{"compound": "amorphous SiO2 surface with 4.1 OH groups per nm²", "system": "band of the symmetric C-H stretch of CH3 bonded to Si (2 modes per cell) at the reacting site after the step O-H* + SiMe3(OMe) → O-SiMe2(OMe)* + CH4, 1.5 nm² surface cell", "method": "PBEsol", "remark": "not checked against measurements; one small patch, and a learned potential made the glass; the product may have lower forms; rough, from few k-points", "infrared intensity (per cell, summed over both in-plane directions) [km/mol]": 31}
{"compound": "amorphous oxide of Ga and Zn in the atomic ratio 1:1", "system": "90 O atoms, quenched sample no. 5, free of defects", "method": "r2SCAN", "remark": "not checked against measurements; a learned potential made the glass", "mean initial-state O 1s binding-energy shift (of the 35 bonded to 2 Ga and 1 Zn, relative to the mean of all) [eV]": -0.03, "mean initial-state O 1s binding-energy shift (of the 9 bonded to 2 Ga and 2 Zn, relative to the mean of all) [eV]": 0.31, "mean initial-state O 1s binding-energy shift (of the 6 bonded to 3 Ga, relative to the mean of all) [eV]": 0.46, "mean initial-state O 1s binding-energy shift (of the 21 bonded to 1 Ga and 2 Zn, relative to the mean of all) [eV]": -0.29, "mean initial-state O 1s binding-energy shift (of the 15 bonded to 1 Ga and 3 Zn, relative to the mean of all) [eV]": 0.06}
{"compound": "TiSi2(001) (Strukturbericht C54, clean surface)", "system": "O atom (bonded to Si and Ti of the surface) of reacted SOCl2 (split into S (on Si and Ti), O (on Si and Ti) and 2 × Cl (on Ti)), θ = 0.64 nm⁻²", "method": "r²SCAN ΔSCF on r²SCAN+rVV10 geometries", "remark": "not checked against measurements; the thin slab distorts; the surface is metastable, as it has a lower form; other products may be lower", "core-level O 1s binding-energy shift (relative to O bonded to S in gaseous SOCl2, after adding the adsorbate-free surface's work function) [eV]": -5.61, "initial-state part of the O 1s shift (relative to O bonded to S in gaseous SOCl2, after adding the adsorbate-free surface's work function) [eV]": -2.37, "final-state (screening) part of the O 1s shift (relative to O bonded to S in gaseous SOCl2, after adding the adsorbate-free surface's work function) [eV]": -3.24}
{"compound": "hcp cobalt", "space_group": "P63/mmc", "system": "W-vacancy pair (W_Co–V_Co), in the lowest-lying minimum on its diffusion path", "method": "RPBE", "remark": "this method missed its lab check", "lowest principal value of the elastic dipole (positive if it expands the crystal) [eV]": 1.0, "middle principal value of the elastic dipole (positive if it expands the crystal) [eV]": 1.7, "highest principal value of the elastic dipole (positive if it expands the crystal) [eV]": 1.9}
{"compound": "interstitial Bi in amorphous Ru37Ta37N26", "system": "inserted into the largest voids, then relaxed, average over sites", "method": "r2SCAN", "remark": "not checked against measurements; a learned potential made the glass", "solution energy (against bulk Bi) [eV]": 2.80}
{"compound": "m-zirconium dioxide", "system": "F-Mg pair (F_O–Mg_Zr), charge 0, spin 1/2, on the O site with 3 Zr at a mean 2.09 Å, about C1 symmetry, nucleus: O with 3 Zr at 2.03 to 2.18 Å, 2.91 Å from the atom with the most spin", "method": "HSE06", "remark": "this charge is never the stable one", "net p spin on the atom (in its PAW sphere) [electrons]": 0.023}
{"compound": "initially bare Ge(100), with buckled dimers (p(2×2)), then modified (added HCl: 4.7 per nm²)", "system": "recoil ejection of Cl from the surface, kick along the outward normal to the Cl atom, which has 1 Cl-Ge bond to the surface and is outermost, 1.28 nm² cell at 0 K, one trajectory after a recoil of 4.224 eV", "method": "r²SCAN molecular dynamics", "rise of the Cl (at 12.9 fs) [Å]": 0.59, "rise of the Cl (at 23.84 fs) [Å]": 1.01, "rise of the Cl (at 41.44 fs) [Å]": 1.56, "rise of the Cl (at 61.24 fs) [Å]": 2.03, "rise of the Cl (at 85.44 fs) [Å]": 2.51}
{"compound": "aqueous-phase reaction of F⁻ with Si(OH)3-SiH(SiH3)2 (Si cluster model) that breaks the Si-Si bond", "system": "3 additional explicit water molecules, 1 M etchant, associative mechanism", "method": "ωB97M-V/SMD//B3LYP-D4", "remark": "this method missed its lab check", "Gibbs energy of the product complex relative to the separated reactants (25 °C) [kJ/mol]": -73.9}
{"compound": "α-aluminum oxide", "system": "C-Cl pair (C_O–Cl_O), charge 0, spin 1/2, about C1 symmetry, nucleus: O with 4 Al at 1.86 to 1.96 Å, 2.69 Å from the atom with the most spin", "method": "PBEsol on HSE06 geometries", "isotropic ¹⁷O hyperfine coupling a [MHz]": -30.1, "axial ¹⁷O hyperfine coupling b (A∥ = a + 2b) [MHz]": -6.21, "quadrupole coupling eQVzz/h of ¹⁷O [MHz]": 2.10, "net spin on the atom (in its Voronoi cell) [electrons]": 0.044}
{"compound": "GaN (gallium nitride)", "system": "Be-Fe pair (Be_Ga–Fe_Ga), lowest-energy structure taken separately for each charge", "method": "r2SCAN", "remark": "its two charges lie on unlike sites or axes; not checked against measurements", "transition level above valence band (+1/0) [eV]": 0.10, "pressure coefficient of the transition level's height above the valence band (+1/0) [meV/GPa]": 2, "pressure coefficient of the transition level's depth below the conduction band (+1/0) [meV/GPa]": 33}
{"compound": "Ge(001)-(2×1):Cl", "system": "reaction Sn (second layer) + Ge (top layer) → Sn (top layer) + Ge (second layer) (direct exchange between the top two layers; the two bonded atoms swap places directly, with no adatom or vacancy to help), 2.56 nm² supercell", "method": "RPBE//r²SCAN+rVV10", "remark": "not checked against measurements", "reaction energy [eV]": -0.25}
{"compound": "gas-phase dissociation PtCl2(cod)⁻ → PtCl(cod) + Cl⁻", "system": "cod: 1,5-cyclooctadiene", "method": "ωB97M-V//ωB97X-D3(BJ)", "remark": "not checked against measurements", "dissociation energy at 0 K [eV]": 1.26}
{"compound": "amorphous In-Zn oxide (In:Zn = 1:1)", "system": "O atom (bonded to 4 Zn; 3.73 Å from the defect) at an O vacancy with one H 3.6 Å away (charge -1; as H on metal; the missing O was bonded to 1 In and 3 Zn; the metals nearest to the vacant site are In at 2.0 Å, Zn at 2.1 Å, In at 2.4 Å, In at 2.6 Å and Zn at 3.1 Å)", "method": "r2SCAN", "remark": "not checked against measurements; a learned potential made the glass; it may ionize in a larger cell; metals trap two of the electrons, and in HSE06 such forms are almost never as stable as charge +1; without the cell's charged background, about 0.2 eV higher per unit of positive charge; with the core hole its sign may differ", "initial-state O 1s binding-energy shift (relative to its element's mean in the defect-free film) [eV]": 0.02, "initial-state O 1s binding-energy shift (relative to the same atom without the defect) [eV]": 0.09}
{"compound": "amorphous In-Ga-Zn oxide (In:Ga:Zn = 2:3:1)", "system": "O atom (bonded to 1 Ga and 2 Zn at 1.83 to 1.98 Å), defect-free, quenched sample 8", "method": "r2SCAN", "remark": "such values missed their lab check; a learned potential made the glass", "quadrupole coupling C_Q of ¹⁷O [MHz]": 3.67, "field-gradient asymmetry η": 0.66}
{"compound": "magnesium aluminate spinel", "space_group": "Fd-3m", "system": "Bi-for-Mg substitution", "method": "HSE06", "distance from the Bi atom to its nearest neighbour, O (charge +3) [Å]": 1.96, "displacement of the Bi atom from the lattice site (charge +3) [Å]": 0.01, "distance from the Bi atom to its nearest neighbour, O (charge +2) [Å]": 2.05, "displacement of the Bi atom from the lattice site (charge +2) [Å]": 0.01, "distance from the Bi atom to its nearest neighbour, O (charge +1) [Å]": 2.12, "displacement of the Bi atom from the lattice site (charge +1) [Å]": 0.00}
{"compound": "gas-phase reaction [InCl2(OAc)]2 → 2 InCl2(OAc)", "method": "a collision-limit estimate on PBE0-D3(BJ)", "remark": "not checked against measurements", "log10 of an upper bound on the high-pressure rate constant in s⁻¹ (200 °C)": 7.8, "log10 of an upper bound on the high-pressure rate constant in s⁻¹ (300 °C)": 9.7, "log10 of an upper bound on the high-pressure rate constant in s⁻¹ (400 °C)": 11.0}